First-principles data

low-density amorphous structure of InGaZnO₄ at 5.53 grams per cubic centimetre, In atom (with a share of the trapped electrons; neighbours O at 2.02, 2.21 and 2.32 Å; nearest metal Zn at 2.43 Å; 2.98 Å from the defect) at an O vacancy holding one H (charge -1; as H on metal; the missing O was bonded to 3 In and 1 Ga; nearest metals Ga at 1.9 Å, In at 2.6 Å, In at 2.7 Å, In at 3.1 Å and Ga at 3.2 Å)
functional: r2SCAN
remark: not checked against measurements; a learned potential made the glass; metals trap two of the electrons, and in HSE06 such forms are almost never as stable as charge +1; includes a lasting rearrangement of the glass; without the cell's charged background, about 0.2 eV higher per unit of positive charge; with the core hole its sign may differ
In 1s binding energy shift in the initial-state approximation, relative to the In mean in the pristine film: 0.18 eV
initial-state ΔBE(In 1s) vs. the same atom without the defect: 0.28 eV

amorphous In₂O₃ (a-In₂O₃), In atom (bonded to 6 O; 2.67 Å from the defect) at interstitial H (charge +1; as a hydroxyl; nearest metals In at 2.5 Å, In at 2.6 Å, In at 2.7 Å, In at 2.8 Å and In at 3.0 Å)
functional: r2SCAN
remark: not checked against measurements; a learned potential made the glass; without the cell's charged background, about 0.2 eV higher per unit of positive charge; with the core hole its sign may differ
In 1s binding energy shift in the initial-state approximation, relative to the In mean in the pristine film: -0.21 eV
initial-state ΔBE(In 1s) vs. the same atom without the defect: 0.20 eV